Calculated properties

trigonal Sr$_3$SeTe$_2$ [P-3m1, trigonal] was studied in r2SCAN meta-GGA, where its electron effective mass m* equals 0.37 m_0.
Within HSE06 hybrid DFT, triclinic Cd$_2$SiSeS$_3$ [P1, triclinic] is found to have an electron effective mass m* of 0.24 m_0.
orthorhombic Mg$_3$TeS$_2$ [Cmc2$_1$, orthorhombic] was studied in r2SCAN meta-GGA, where its electron effective mass m* equals 0.24 m_0.
Within DFT (PBEsol), AgBiW2O8 [P-1] is found to have an electron effective mass m* of 1.00 m_0.
Cu2ZnCdV2O8 [C2/m] was studied in DFT-LDA (remark: doubtful), where its electron effective mass m* equals 7.33 m_0.
Within DFT (PBEsol), Al6PAs5 [P-4m2] is found to have an electron effective mass m* of 0.31 m_0.
orthorhombic Rb$_3$FrBr$_4$ [Cmmm, orthorhombic] was studied in r2SCAN meta-GGA, where its electron effective mass m* equals 0.38 m_0.
Within r2SCAN meta-GGA, rhombohedral BiGaTe$_2$ [R-3m, rhombohedral] is found to have an electron effective mass m* of 0.17 m_0.
tetragonal Ga$_2$AuCuS$_4$ [I-4, tetragonal] was studied in r2SCAN+rVV10, where its electron effective mass m* equals 0.13 m_0.
Within HLE17, rhombohedral CdCaC$_2$N$_4$ [R-3m, rhombohedral] (periodic 1/1 multilayer) is found to have an electron effective mass m* of 0.88 m_0.
Within rVV10, ZrP2O6F2 [P-3m1] (remark: doubtful) is found to have an electron effective mass m* of 1.08 m_0.
Within DFT-LDA, cubic YLiTl$_2$I$_6$ [Fm-3m, cubic] (remark: doubtful) is found to have an electron effective mass m* of 0.35 m_0.